DFT results

## TiTaSi2 (P-6m2), +1.12% [11-20]/[0001] shear strain
DFT-r2SCAN results
avg. NN distance r_NN: 2.648 angstrom
d_min(Ta–first shell): 2.685 angstrom
maximum first-shell Ta–neighbour separation r_max: 2.929 angstrom